DFT results

## alpha-cristobalite SiO2 (101) surface carrying 4.9 × 10¹⁴ single silanols/cm², band of the antisymmetric Si-O stretch of O bonded to two Si (one mode per cell) at the reacting site before the step O-SiMe3* + SiH2(NEt2)2 → O-SiH2(NEt2)* + SiMe3(NEt2) (earlier: SiMe3(NMe2) binds at O-H and loses NMe2 as HNMe2), supercell cross-section 1.6 nm²
rev-vdW-DF2 results
remark: not checked against measurements
infrared intensity (per cell, field normal to the surface): 300 km/mol